Calculated properties

iPrOH adsorbed on bare Cu(111), coverage 1.14 per nm², intact
functional: r²SCAN+rVV10
shortest bond from adsorbate O to surface Cu: 2.18 Å
largest change in C-O bond length on adsorption: 0.026 Å